{"formula": "Al5Fe6Mn", "sg": "No. 65", "xc": "GGA-PBEsol", "volume [Å³/atom]": 11.3}
{"formula": "HNa3Te", "sg": "No. 194", "case": "Sb substituting for Te (Sb_Te), 1-in-6 replacement", "xc": "PBEsol+D3(BJ)", "remark": "doubtful: it includes the strain energy of another functional's geometry", "ΔE_sub [eV]": 2.43}
{"formula": "RbNaS", "sg": "P4/nmm", "case": "(100) surface, 9.3 Å film", "xc": "SCAN", "remark": "doubtful: it includes the strain energy of another functional's geometry", "surface energy [J m⁻²]": 0.40}
{"formula": "Ta6Nb2CN3", "sg": "P2/m", "case": "neutral N vacancy (site 1 of 3), 24-atom cell", "xc": "r2SCAN meta-GGA", "average outward relaxation of the first-neighbor shell around the defect [Å]": -0.009, "maximum atomic displacement in the host lattice [Å]": 0.024}
{"formula": "SrPdF6", "sg": "R-3", "case": "neutral F vacancy, 32-atom cell, from the pure elements", "xc": "r2SCAN+D3(BJ)-ATM", "remark": "doubtful: it includes the strain energy of another functional's geometry", "formation enthalpy [eV]": 2.68}
{"formula": "PdTe4", "sg": "Pmna", "case": "Se substituting for Te (4-fold site), 1 in 32", "xc": "optB88-vdW", "remark": "doubtful: it includes the strain energy of another functional's geometry", "ΔE_sub [eV]": 0.05}
{"formula": "S4SeTeW3", "sg": "No. 8", "xc": "PET-OMat-S+D3(BJ) (machine-learned potential)", "ΔE_f [eV/atom]": -0.73}
{"formula": "NbRu2RhAl2", "sg": "P4mm", "case": "Au substituting for Ru (8-fold site), 1 in 8", "xc": "HSE06 hybrid DFT", "electronic density of states near the Fermi level (within about 0.4 eV) [states/eV per atom]": 0.328}